DFT results

hybrid DFT (HSE06) predicts that a neutral vacant silver site in Sc₄RuAg [P4/mmm] (24-atom simulation cell) has an electronic DOS in a window of about ±0.4 eV centered on the Fermi energy of 0.610 states/eV per atom.

DFT (PBEsol) gives the (001) facet of Ag₂TeO₃ (silver(I) tellurite) [P2₁/c] (7.2 Å slab) an E_vac − E_VBM of 4.8 eV.

hybrid DFT (HSE06) gives a germanium-on-silicon substitution in Pd₄Si [Fdd2] (12.5% Ge doping) (remark: doubtful: the cells may differ in a second way, such as a distortion that only some of them made, so their differences needn't come from the stated change) an electronic DOS in a window of about ±0.4 eV centered on the Fermi energy of 0.319 states/eV per atom.

DFT (PBEsol) predicts that an yttrium-on-lanthanum substitution in La₂Ni₉Si [Cmmm] (1 out of 6) has an electronic DOS in a window of about ±0.4 eV centered on the Fermi energy of 0.934 states/eV per atom.

PBEsol+SOC gives a silicon-on-arsenic substitution in ordered Cs₁.₅Na₁.₅As [R3̄m] (1 out of 8) (remark: doubtful: the moment doesn't fit the electron count, so bands are partly filled on this k-mesh) a net spin magnetization integrated over the cell of 1.237 μ_B, a highest spin moment of any atom of 0.211 μ_B and a maximum magnitude of the site-projected orbital moment of 0.015 μ_B.

PET-MAD-S 1.6 (machine-learned potential) predicts that W substituting for Si in chalcopyrite MgSiP2 [I-42d] (1 in 10) has a substitutional energy of 2.3 eV.

DFT (r2SCAN) gives TaNbPd [P4/nmm] a calculated band gap Eg of 0.0 eV.

DFT (PBEsol) predicts that Fr₂VOF₅ [I4mm] has an elastic stiffness constant C33 of 23.58 GPa, an elastic stiffness constant C44 of 5.86 GPa, a Poisson's ratio (Hill) of 0.344, an aggregate compressional wave velocity VP of 2.124 km s⁻¹, a speed of sound (shear waves, polycrystal) of 1.036 km s⁻¹ and a θD from elastic constants of 125.6 K.

DFT-LDA gives PdPtGe [I-4m2] an electronic DOS in a window of about ±0.4 eV centered on the Fermi energy of 0.313 states/eV per atom.

DFT (r2SCAN) gives Au₈Sn [I4/mmm] a unit cell dimension a of 8.919 Å, a c-axis lattice parameter of 4.102 Å, a ρ_calc of 17.25 g cm⁻³, a mean distance to the closest neighbouring atom of 2.919 Å and a shortest interatomic distance of 2.910 Å.

DFT (PBEsol) gives a tantalum-on-cobalt substitution in cubic Laves phase TiCo₂ (1 out of 16) an electronic DOS in a window of about ±0.4 eV centered on the Fermi energy of 1.371 states/eV per atom.

DFT-LDA predicts that neutral antisite gallium on the aluminum sublattice in BeGaAlTe₄ [I4̄] (35-atom supercell, referenced to the pure elements) (remark: doubtful: it includes the strain energy of another functional's geometry) has a formation enthalpy of 0.3 eV.

hybrid DFT (HSE06) gives HfTaGaC [P3̄m1] (remark: doubtful: it includes the strain energy of another functional's geometry) an enthalpy of formation of -0.7 eV per atom.

N12 predicts that a sheet of Bi₂Sb₄Se₄Te₅ [Cm] (1 ML) has a calculated band gap Eg of 0.5 eV.

DFT (PBEsol) gives the (100) surface of CoPd2 [C2/m] (14.5 Å film) a vacuum work function of 4.8 eV.

DFT (PBEsol) gives the (101) facet of ScTi₂Ru₃ [P4/mmm] (11.7 Å slab) a surface energy γ of 2.8 J/m^2.

hybrid DFT (HSE06) gives the (100) facet of AgHg₂AlSe₄ [I4̄2m] (12.0 Å slab) a mean distance to the closest neighbouring atom of 2.456 Å, a film thickness (nucleus to nucleus) of 12.47 Å and a shortest interatomic distance of 2.361 Å.

DFT (r2SCAN) gives ordered CdGeP₁.₅As₀.₅ [C2] a bulk modulus K of 71 GPa.

OFR2 gives the (101̄0) facet of ordered CaMg₁.₅Zn₀.₅ [P6₃/mmc] (10.6 Å slab) a vacuum work function of 3.2 eV.

GLLB-SC gives ordered In₀.₅Al₀.₂₅Ga₀.₂₅P₀.₅As₀.₅ [P2] a calculated band gap Eg of 1.6 eV.

TASK gives a neutral Li-on-Ni antisite in Li3SbNi2O6 [C2/m] (36-atom cell) a calculated largest energy gap near the Fermi level of 1.035 eV and a calculated gap between the highest occupied and lowest unoccupied levels of 0.286 eV.

DFT (PBEsol) predicts that Hf₂Ta₃Sb₄ [Cm] has an enthalpy of formation of -0.3 eV per atom.

OFR2 gives Na₅LiO₆ [R32] an enthalpy of formation of -1.1 eV per atom.

HISS predicts that the (110) facet of Ti₃Mo₂Pt [P4/mmm] (6.7 Å slab) has a vacuum work function of 4.4 eV.